1. regular In-O bond in the near-interface region of Al2O3 on the cation-terminated (001) surface of In0.5Ga0.5As, 0.5 Å into the amorphous Al2O3 from interface 1, the upper cation-terminated (001) face of In0.5Ga0.5As against Al2O3, total charge 0, reaction: among the atoms of In-O + H2, a step that breaks As-In, As-In, Ga-O, In-O and H-H and forms In-O, In-O, Ga-H and O-H: DFT-HSE06 (remark: one path at one site in one model; not checked against measurements) initial-state energy on the reaction path, measured from the bare neutral site and isolated H2 0.56 eV
2. wurtzite AlN (P63mc), Sr on Al's site, charge +2, spin 3/2, about Cs symmetry, nucleus: N with 4 Al at 1.85 to 1.91 Å, 2.78 Å from the atom with the most spin, mean of 2 alike: PBEsol on HSE06 geometries (remark: the ground state is unsure) isotropic hyperfine parameter A_iso of ¹⁴N 0.85 MHz, axial part b of the ¹⁴N hyperfine interaction (A∥ = a_iso + 2b) 1.25 MHz, Voronoi spin population of the atom 0.074 electrons
3. (010)-oriented monoclinic HfO2 between (110)-oriented tungsten electrodes with an additional 5.6 oxygen atoms per square nanometre, O atom (bonded to 1 Hf at 2.06 Å and 3 W at 2.08 to 2.19 Å; 2.9 Å from the defect's centre; 1.3 Å outside the electrode's outer plane) at C on O's site (1.5 Å outside the electrode's outer plane) in a stack: r2SCAN ΔSCF (remark: atoms' shifts narrowly missed their lab check; one small model of the interface) XPS binding-energy shift of O 1s from the same atom's defect-free value 0.11 eV
4. amorphous oxide of Ga and Zn in the atomic ratio 2:1, O atom (bonded to 3 Ga; 3.11 Å from the defect) at interstitial H (charge -1; as a hydroxyl; nearest metals Zn at 2.3 Å, Ga at 2.4 Å, Ga at 2.5 Å, Zn at 2.6 Å and Ga at 3.3 Å): DFT-r2SCAN (remark: not checked against measurements; a learned potential made the glass; it may ionize in a larger cell; metals trap two of the electrons; without the cell's charged background, about 0.2 eV higher per unit of positive charge; with the core hole its sign may differ) initial-state O 1s binding energy relative to the average for oxygen in the defect-free film 0.68 eV, initial-state ΔBE(O 1s) vs. the same atom without the defect 0.04 eV
5. cubic AsIn (F-43m, cubic), fully relaxed (001)[100] shear deformation: DFT-r2SCAN In-As bond length (most elongated bond of this type) under a shear strain of 0% 2.646 Å, In-As bond length (most elongated bond of this type) under a shear strain of 1.4% 2.650 Å, In-As bond length (most elongated bond of this type) under a shear strain of 3.5% 2.657 Å, In-As bond length (most elongated bond of this type) under a shear strain of 7% 2.670 Å, In-As bond length (most elongated bond of this type) under a shear strain of 10.5% 2.685 Å, In-As bond length (most elongated bond of this type) under a shear strain of 14% 2.702 Å
6. amorphous TiSi2O6, one Ne atom, at one cell's bottleneck, in a ring of 3 Ti, 3 Si and 6 O atoms, centred 2.17 Å from the nearest atom of the undisturbed glass, closest contact Ne to O 2.45 Å: PBE0-D3(BJ) on r2SCAN+rVV10 geometries (remark: not checked against measurements; a learned potential made the glass) percolation barrier for permeation through the glass, measured from the free gas 0.59 eV, percolation barrier for diffusion through the glass, measured from the deepest site 0.69 eV
7. sapphire (Al2O3), Re incorporated on the Al sublattice (Re_Al), ground-state structure at each charge state q: DD-r2SCAN (remark: not checked against measurements) relaxation volume for q = +1, E_F at the VBM 8.0 Å3, relaxation volume in charge state +1 with the Fermi level at the conduction band minimum 16.1 Å3
8. an O vacancy near the interface of nitrided SiO2 on 4H-SiC(11-20), 2.0 Å into the amorphous SiO2 from interface 1, at a site bonded to 2 Si: DFT-HSE06 (remark: one site in one model; one charge is only metastable; this method missed its lab check) (+2/0) charge transition level above the VBM of 4H-SiC -0.13 eV, thermodynamic charge-transition level ε(+2/0) below the conduction-band minimum of 4H-SiC 3.26 eV, trap energy E_T − E_V for the +2/0 transition, with respect to the a-SiO2 valence band 2.42 eV, CTL (+2/0) depth below the a-SiO2 CBM 5.05 eV, (+1/0) charge transition level above the VBM of 4H-SiC -0.84 eV, thermodynamic charge-transition level ε(+1/0) below the conduction-band minimum of 4H-SiC 3.98 eV
9. SiH4 adsorbed on Si-terminated TaSi2(10-12) precovered with 6.5 I per nm², 1.53 nm² cell: rev-vdW-DF2 (remark: the surface itself rearranges; an adsorbed state may be short-lived; the search may have missed a lower arrangement of the layer) Bader charge on the adsorbate (net) -0.01 e, work function change upon adsorption, ΔΦ -0.04 eV, highest harmonic vibrational frequency of the adsorbate 2182 cm⁻¹
10. ScF3 (bulk) (Pm-3m), etch reaction ScF3(s) + 2 CH3CN(g) → ScF3(CH3CN)2(g): r2SCAN+rVV10 overall ΔE per removed atom 1.79 eV
11. the reaction Ru(chd)(CO)3* → Ru(cyclo[CH2CHCHCHCHCH])(CO)3* + H* on Al-terminated RuAl(100) precovered with 22.3 Ru per nm², 1.61 nm² cell, chd: 1,3-cyclohexadiene: rev-vdW-DF2 (remark: the program warned about an electronic state; the layer rearranges into a higher form than its reference, and a lower one may exist; the search may have missed a lower arrangement of the layer; further bonds break past the saddle) transition-state C–H bond length for the bond being broken 1.37 Å, magnitude of the TS imaginary frequency with the slab atoms held fixed 401 cm⁻¹, Bader charge on the adsorbate in the transition state (net) -1.93 e, zero-point energy correction to the forward activation energy -0.14 eV
12. m-O2Zr, Cl–F defect pair (Cl_O–F_i), charge +1, spin 1/2, on the O site with 3 Zr at a mean 2.09 Å, about C1 symmetry, nucleus: F with 3 Zr at 2.19 to 2.50 Å, 1 O at 2.40 Å and 1 Cl at 2.49 Å, part of the defect, 3.96 Å from the atom with the most spin: DFT-HSE06 (remark: this charge is never the stable one) Voronoi spin population of the atom 0.006 electrons, integrated p spin density inside the atomic PAW sphere 0.004 electrons
13. cubic CZr (Fm-3m, cubic), diffusion of interstitial Re: DFT-r2SCAN Q_B(Re, TS) from Bader charge analysis 0.63 e, magnetic moment of Re at the transition state 0 Bohr magnetons, defect relaxation volume in the saddle-point configuration 26.1 Å3, shortest Re-C interatomic distance at the saddle point 1.93 Å, shortest Re-Zr interatomic distance at the saddle point 2.25 Å
14. HfO4Zr (Pc, monoclinic), W–vacancy defect pair (W_Hf–Va_O), polar orthorhombic phase, Hf and Zr in alternate (001) planes, charge 0, spin 1, on the O site with 2 Hf and 2 Zr at a mean 2.19 Å, about C1 symmetry, nucleus: W with 6 O at 2.07 to 2.17 Å, part of the defect and with the most spin: PBEsol on HSE06 geometries Voronoi spin population of the atom 1.413 electrons
15. single H-for-Co substitution 3.8 Å under the mixed Co–Si termination of CoSi2(110), H sitting off-center within the vacancy, E_f of the vacancy included: rev-vdW-DF2 (remark: this method missed its lab check on pure metals) substitution energy of H for Co, H from gaseous ½ H2, Co returned to ferromagnetic solid Co 2.39 eV
16. Si3N4-on-silicon system with (001) substrate orientation, N atom (bonded to 1 H at 1.01 Å and 2 Si at 1.72 to 1.74 Å; bonded to the added H; 4.5 Å into the amorphous Si3N4 from the interface) at interstitial H (charge +1; 4.2 Å into the amorphous Si3N4 from the interface) in a stack: r2SCAN ΔSCF on HSE06 geometries (remark: atoms' shifts narrowly missed their lab check; one small model of the interface) XPS binding-energy shift of N 1s from the same atom's defect-free value 0.63 eV
17. cubic CTi (Fm-3m, cubic), Fe incorporated on the C sublattice (Fe_C), chemical potentials bounded by the elemental phases or spontaneous vacancy formation, competing compounds not considered: optB86b-vdW on r2SCAN geometries (remark: not checked against measurements) solution energy of Fe under Ti-rich conditions, relative to bulk Fe 3.71 eV, solution energy of Fe under C-rich conditions, relative to bulk Fe 4.57 eV
18. amorphous indium gallium zinc oxide with an atomic ratio of In:Ga:Zn = 2:3:1, O atom (bonded to 2 Ga and 1 Zn; 3.29 Å from the defect) at an O vacancy holding one H (charge +1; as H on metal; the missing O was bonded to 3 In and 1 Ga; nearest metals In at 2.3 Å, In at 2.4 Å, Ga at 2.4 Å, In at 2.5 Å and Ga at 2.8 Å): LAK on r2SCAN geometries (remark: such values missed their lab check; a learned potential made the glass) electric quadrupole coupling constant C_Q of the O-17 nucleus 5.24 MHz
19. P at the Σ13 (431)[-111] symmetric tilt grain boundary in fcc Cu, substituting for Cu, 3.07 solute atoms per nm²: PBEsol + Landauer transport (remark: the same calculation in r2SCAN missed its lab check on pure metals' clean boundaries; may not be converged) ΔRA relative to the clean boundary 0.297 fΩ m², resistance-area product 0.437 fΩ m², mean electron reflection probability 33.6 %, Landauer conductance per unit area 0.7680 ×10¹⁵ S/m²
20. non-crystalline HfO2 layer over a non-crystalline InGa3Zn2O8 underlayer, In atom (bonded to 5 O at 2.06 to 2.32 Å and 1 N at 2.30 Å; bonded to the added N; 2.0 Å into the amorphous InGa3Zn2O8 from the interface) at an O vacancy with added N (charge +3; spin moment 2 μB; 0.1 Å into the amorphous HfO2 from the interface) in a stack: r2SCAN ΔSCF on HSE06 geometries (remark: atoms' shifts narrowly missed their lab check; one small model of the interface; the mean of any spin-split line; includes a wider rearrangement of the stack; atoms move off their sites) XPS binding-energy shift of In 3d from the same atom's defect-free value 0.51 eV
21. monoclinic HfO2 (P21/c, monoclinic), S–W defect pair (S_O–W_Hf), charge +1, spin 1/2, on the O site with 4 Hf at a mean 2.20 Å, about C1 symmetry, nucleus: Hf with 7 O at 2.03 to 2.24 Å, 3.23 Å from the atom with the most spin: PBEsol on HSE06 geometries Voronoi spin population of the atom 0.001 electrons
22. loss of one H atom from adsorbed CH3CH2OH to the Rh(111) surface, leaving CH2CH2OH* and H*, at a fluorine precoverage of 9.9 atoms per nm², simulation cell of 1.01 nm² in the surface plane: r2SCAN+rVV10//rev-vdW-DF2 (remark: the same calculation in rev-vdW-DF2 missed its lab check on clean surfaces' barriers; any barrier to entering the layer is left out; the slab's lower magnetic state isn't used) E_TS relative to the gas-phase reactant -1.09 eV
23. MoSSe (S-Mo-Se upward) sliding atop MoSSe (Se-Mo-S upward) from AbA BcB to AbA CaC stacking, biaxial strain of -2%, stacking sequence read from the bottom up, capital letters denote anions: DFT (LDA) (remark: the same calculation in r2SCAN+rVV10 missed its lab check) shear domain-wall width w from the Frenkel-Kontorova (FK) model 3.67 nm
24. α-quartz SiO2 (P3221), Zr on Si's site next to interstitial Cu, charge +2, spin 1/2, about C1 symmetry, nucleus: Zr with 4 O at 1.88 to 2.06 Å, part of the defect, 3.0 Å from the atom with the most spin: DFT-HSE06 (remark: hardly checked against measurements for such a metal; the isotropic part lacks core polarization) ⁹¹Zr dipolar hyperfine term T (A∥ = a_iso + 2T) -0.38 MHz